DFT results

| Crystal | Symmetry | Case | Method | Formation energy [eV] |
|---|---|---|---|---|
| ordered Hf₀.₃₇₅Zr₀.₃₇₅Ti₀.₂₅N | Cm, No. 8 | neutral zirconium antisite on the titanium site (Zr_Ti) (site 2 of 2), 48-atom cell, from the pure elements | r2SCAN | -0.14 |